DFT results

According to PBEsol, an oxygen substitutional on nitrogen (O$_\text{N}$) (site 3 of 5) in Ga$_5$AlN$_5$As (No. 8) (1 in 15) has a ΔE$_{sub}$ of -1.06 eV.
According to PBEsol, a hydrogen substitutional on oxygen (H$_\text{O}$) (2-fold site) in Rb$_3$NaW$_2$O$_8$ (No. 164) (1 in 16) has a ΔE$_{sub}$ of 5.04 eV.
According to PBEsol, an aluminum substitutional on germanium (Al$_\text{Ge}$) (site 2 of 7) in SnGe$_6$ (No. 44) (1 in 24) (remark: doubtful: it relaxed to a cell whose proportions differ from the given one's by over 8%) has a ΔE$_{sub}$ of 0.21 eV.
According to LDA, Sb substituting for Se in CuIn2AsSe2 (I-4m2) (1 in 10) (remark: doubtful: it includes the strain energy of another functional's geometry) has a ΔE$_{sub}$ of 1.37 eV.
According to rVV10, Fe substituting for Tc in TcCl3 (R-3m) (1 in 6) has a ΔE$_{sub}$ of 1.21 eV.
According to r2SCAN, a copper substitutional on aluminum (Cu$_\text{Al}$) (next to 6 Al and 8 Ru) in Ru$_2$Al$_3$ (No. 139) (1 in 15) has a ΔE$_{sub}$ of 2.25 eV.
At the r2SCAN level, Ru substituting for Nb in BaNb2O6 (Pbam) (1 in 8) shows a ΔE$_{sub}$ of 7.06 eV.
At the SevenNet-0+D3(BJ) (machine-learned potential) level, an arsenic substitutional on phosphorus (As$_\text{P}$) in LiZnPO$_4$ (No. 82) (1 in 5) shows a ΔE$_{sub}$ of 4.02 eV.